Simulation summary

- tetragonal Si1 W1 in P4/nmm, Ge_Si, on 1 of 16 sublattice sites: vdW-DF-C09 (remark: doubtful: it includes the strain energy of another functional's geometry) energy of substitution 0.84 eV
- monoclinic B4 Nb3 in C2/m, vanadium substitutional on Nb (7-fold site), on 1 of 15 sublattice sites: r2SCAN+SOC (remark: doubtful: it includes the strain energy of another functional's geometry) energy of substitution 0.20 eV
- orthorhombic Ag1 Au4 Ga3 La2 in C222, Sn_Ga (4-fold site), on 1 of 9 sublattice sites: HSE06 (remark: doubtful: it includes the strain energy of another functional's geometry) energy of substitution -0.29 eV
- Ba2NiP in R3m, Sr substituting for Ba (site 2 of 2), 1 in 14: r2SCAN+SOC (remark: doubtful: it includes the strain energy of another functional's geometry) energy of substitution -0.04 eV
- triclinic Cu1 Rb2 Se4 Ta1 in P-1, Zn_Cu, on 1 of 4 sublattice sites: N12 (remark: doubtful: it includes the strain energy of another functional's geometry) energy of substitution 1.05 eV
- tetragonal Ag3 Cu2 in P4/mmm, Cd_Ag (next to 12 Ag), on 1 of 24 sublattice sites: r²SCAN energy of substitution -0.24 eV
- hexagonal O4 P1 Tl3 in P6_3, As_P, on 1 of 4 sublattice sites: HSE06 (remark: doubtful: it includes the strain energy of another functional's geometry) energy of substitution 4.14 eV
- PtS in P42/m, I substituting for S, 1 in 16: AM05 (remark: doubtful: it includes the strain energy of another functional's geometry) energy of substitution 2.23 eV
- stannite Cu2HgSnSe4, In_Sn, on 1 of 5 sublattice sites: HSE06 (remark: doubtful: it includes the strain energy of another functional's geometry) energy of substitution -0.06 eV
- orthorhombic La2 N3 Ru1 in Immm, S_N (next to 2 Ru), on 1 of 15 sublattice sites: PBEsol energy of substitution 0.53 eV
- Pb3O4 in P42/mbc, Lu substituting for Pb (3-fold site), 1 in 12: PBEsol energy of substitution -3.74 eV
- orthorhombic Bi1 Ni2 Sc4 Zr1 in Fmmm, Sb_Bi, on 1 of 4 sublattice sites: PBEsol energy of substitution -0.67 eV